Calculated properties

## amorphous indium gallium zinc oxide with an atomic ratio of In:Ga:Zn = 1:2:1, O atom (bonded to 1 In and 3 Ga; 4.00 Å from the defect) at interstitial H (charge -1; as H on metal; nearest metals Zn at 1.6 Å, Zn at 1.8 Å, Zn at 2.9 Å, In at 3.3 Å and Ga at 3.5 Å)
HSE06 on r2SCAN geometries results
remark: such values missed their lab check; a learned potential made the glass; usually not the lowest form at this charge; includes a lasting rearrangement of the glass
¹⁷O quadrupole coupling C_Q (eQV_zz/h): 4.23 MHz

## gaseous SiI2, name: diiodosilylene
binary-encounter-Bethe (BEB) theory on G0W0 levels//ωB97X-D3(BJ) results
remark: this method missed its lab check
total electron ionization (EI) cross-section maximum: 15.2 Å²

## monoclinic ZrO2, substitutional vanadium on the Zr site, spin state with total moment 1 μB for defect charge 0 and 2 μB for defect charge -1
r²SCAN results
remark: this method missed its lab check
ε(0/-) − Ev: 2.11 eV
Ec − ε(0/-): 2.05 eV

## a-CaMgSi2O6, one Ar atom, lowest-energy interstitial site of one cell, centre 2.59 Å from the nearest pristine host atom, shortest contact with the host Ar···O 2.83 Å, static configuration
r2SCAN+rVV10 results
remark: a learned potential made the glass
ω_harm of the guest (highest mode, fixed host): 180 1/cm
2nd highest harmonic frequency of the guest (host atoms fixed): 120 1/cm
3rd highest harmonic vibrational wavenumber of the guest in the rigid glass: 100 1/cm

## clean (001) surface of germanium with 2×1 periodicity, reaction Bi (adatom) + Ge (top layer) → Bi (top layer) + Ge (adatom) (incorporation of an adatom), cell cross-section 2.56 nm² parallel to the surface
RPBE//r2SCAN+rVV10 results
remark: not checked against measurements
ΔE of incorporation (negative = energetically favorable): -0.25 eV

## cubic AlGa3P4 [P-43m], substitutional Te on the P site (TeP), chemically ordered alloy
r2SCAN with HSE06 band edges results
remark: this method missed its lab check
maximum stable charge state: 1 e
lowest stable net charge: 0.00 e

## tetragonal AlTiN2 [I4_1/amd], P at a vacancy trap on the Al sublattice
PBEsol on rescaled r2SCAN geometries results
remark: not checked against measurements; the small cell strains the interstitial, raising its energy; the lone vacancy reconstructs, with one Ti atom moved from its own site to a site of Al
log₁₀ cv for 50% P trapping at 100 °C (cv in vacancies per host atom): -63.7
log₁₀ cv for 50% P trapping at 400 °C (cv in vacancies per host atom): -35.5
log₁₀ cv for 50% P trapping at 800 °C (cv in vacancies per host atom): -22.4

## CuCl(110), ligand transfer Cl* + Zn(C2H5)2 → C2H5* + ZnCl(C2H5), which hands C2H5 to a top Cu atom (originally bonded to 3 Cl), 1.60 nm² cell
HSE06-D3(BJ)//r2SCAN+rVV10 results
remark: r2SCAN+rVV10 missed its lab check on barriers; the saddle may be that of another motion; the whole slab distorted, so it may not be the real surface
activation energy from the adsorbed state: 0.78 eV
ETS − E_separated reactants: 0.00 eV
reverse barrier height referenced to the adsorbed products: 0.06 eV

## an extra K atom in amorphous TaN, relaxed from the largest voids, mean over sites
RPBE on r2SCAN geometries results
remark: the same calculation in r2SCAN missed its lab check; a learned potential made the glass; the glass settled further at some sites; an estimate, as the glass settled further at some sites; other atoms move most in some hops; single hops understate the barrier to diffusion
E_sol(TS) of the lowest-barrier hop, ref. bulk K: 5.25 eV

## Hf(MeCp)2N adsorbed on Hf/N-terminated HfN(100)
optB88-vdW//rev-vdW-DF2 results
remark: the same calculation in rev-vdW-DF2 missed its lab check; an adsorbate's ring lies on the surface, and has nearly left its metal
formation energy (reference phases: Hf(s), CH4(g), NH3(g), H2(g)): 8.29 eV

## beta-Ga2O3 [C2/m], Re on Ga's site, on the Ga site with 6 O neighbours at a mean 2.00 Å, net spin 1 μB at charge +3 and 2 μB at charge +2
HISS results
remark: the carrier changes its orbital on the way; the host also self-traps holes; such barriers missed their lab check, and real ones can be far lower
classical thermal barrier for hole capture from the 1D configuration-coordinate model, starting charge state +2: 0.03 eV
Marcus barrier for hole capture in charge state +2: 0.02 eV

## rutile TiO2 [P42/mnm], Os on Ti's site, charge +3, spin 1/2, about D2h symmetry
HSE06 results
sum of O atomic spin populations: 0.27 electrons
sum of Os atomic spin populations: 0.68 electrons
sum of Ti atomic spin populations: 0.05 electrons

## freestanding (100)-oriented ZrO2 thin film 6 cation layers thick, cut from the ferroelectric orthorhombic Pca2_1 phase, polar axis along c, 1×2 supercell, clean surfaces, 2 Sm substituting for Zr in the outermost cation layer, 1 O vacancy, both per 51 Å² supercell
one-shot HSE06 on r2SCAN+rVV10 orbitals and geometries results
remark: not checked against measurements; the doped film is only metastable
ΔE_sol for host + bixbyite Sm2O3 → Sm-doped host + monoclinic ZrO2: 0.102 eV per Sm

## bare W(110), Cl atom (bonded to Si) of intact adsorbed SiCl4, coverage 0.88 per nm²
PBEsol ΔSCF on r2SCAN+rVV10 geometries results
remark: not checked against measurements; at best metastable, as a reacted form is lower; a charge-transfer final state, so the main line may lie higher
ΔBE(Cl 2p3/2) vs. Cl bonded to Si in SiCl4(g) (adsorbate-free surface work function Φ added): -1.22 eV

## single Mn adatom at a densely packed step edge of Rh(100)
transition-state theory on PBEsol results
remark: the same calculation in r2SCAN+rVV10 missed its lab check on barriers; the prefactor is assumed, and may be tenfold off
step-down rate per path via exchange with a step-edge atom at 25 °C: 1.5e-07 s⁻¹
step-down rate per path via exchange with a step-edge atom at 100 °C: 0.0011 s⁻¹
step-down rate per path via exchange with a step-edge atom at 250 °C: 32 s⁻¹
step-down rate per path via exchange with a step-edge atom at 400 °C: 9100 s⁻¹

## Si3N4(0001) (β phase, NH2: 6.0 nm⁻², NH: 6.0 nm⁻²), C atom (in a molecule with no bond to the surface; bonded to 2 H, N and C; one of 4 alike) of intact adsorbed Zr(NEtMe)4, coverage 0.67 × 10¹⁴ cm⁻²
HSE06 ΔSCF on r2SCAN+rVV10 geometries results
remark: not checked against measurements
C 1s binding energy shift relative to the C bonded to 2 H, N and C in Zr(NEtMe)4 vapor: -0.59 eV

## gas-phase protolysis Pt(CH3)3Cp + CH3SH → Pt(CH3S)(CH3)2Cp + CH4
transition-state theory with Eckart tunneling on ωB97M-V//ωB97X-D3(BJ) results
remark: this method missed its lab check on rates
log10(k∞/k_coll) at 100 °C: -26.0
log10(k∞/k_coll) at 200 °C: -21.8
log10(k∞/k_coll) at 300 °C: -19.0
log10(k∞/k_coll) at 400 °C: -16.9

## hexagonal Co [P6_3/mmc], substrate-free layer, 0.79 nm thick, parallel to the (0001) plane, 4 atomic layers thick, top surface covered by an ordered oxygen overlayer at 9.6 atoms nm⁻²
RPBE on rescaled PBEsol geometries results
DOS(EF) normalised by the number of atoms in the conductor: 0.855 states/(eV atom)

## hexagonal GaN, Be–Si defect pair (BeGa–SiGa), charge 0, Cs symmetry, atom: the defect's Si, with 4 N as neighbours
r²SCAN results
Einstein wavenumber ν̃_E in the stiffest direction with the remaining atoms held fixed: 558 1/cm
Einstein wavenumber along the intermediate principal axis (all other atoms fixed): 534 1/cm
single-atom vibrational frequency in the softest direction with all other atoms frozen: 509 1/cm

## α-Al2O3 [R-3c], Ge on Al's site next to Hf on Al's site, charge +1, spin 1/2, about C3 symmetry, nucleus: Al with 6 O at 1.83 to 2.05 Å, 2.92 Å from the atom with the most spin, mean of 3 alike
PBEsol on HSE06 geometries results
remark: this charge is never the stable one
net unpaired spin inside the atomic Voronoi polyhedron: -0.001 electrons

## adsorbate-free Ta(110), reaction SiCl4 → SiCl3* + Cl* (dissociative adsorption), cell cross-section 1.23 nm² parallel to the surface
rev-vdW-DF2//r2SCAN+rVV10 results
remark: not checked against measurements
E_ads before reaction (negative = bound): -0.35 eV

## H transfer to the surface (SiH3Cl* → SiH2Cl* + H*) on the Si-terminated NiSi2(111) slab with a preadsorbed Ni layer of 15.6 atoms nm⁻², 1.15 nm² of surface per periodic cell
optB88-vdW//rev-vdW-DF2 results
remark: the same calculation in rev-vdW-DF2 missed its lab check on clean surfaces' barriers
activation energy from the adsorbed reactant: 0.16 eV
reverse activation barrier from the separately adsorbed products: 0.05 eV
transition-state level on the energy profile, with the gas-phase reactant as zero: -1.44 eV

## single-layer HfSe2 stacked on polar single-layer Al2Se3 with the α-In2Se3 structure, 1×1 on 1×1 unit cells, polar layer strained to match, value with its dipole toward HfSe2 minus value with it pointing away
HSE06 on r2SCAN+rVV10 geometries results
remark: not checked against measurements
valence-band offset shift Δ[Ev(HfSe2) − Ev(polar layer)]: -1.951 eV
change in the interlayer electrostatic potential offset (mean over HfSe2 atoms minus mean over polar-layer atoms): 1.929 V

## the gas-phase protolysis Ti(CH3)(NH2)Cl2 + NH3 → Ti(CH3)(NH2)2Cl + HCl
CCSD(T)//ωB97X-D3(BJ) results
remark: the same calculation in ωB97M-V missed its lab check on transition metals' reaction enthalpies
enthalpy of reaction at 298 K: 82.3 kJ mol⁻¹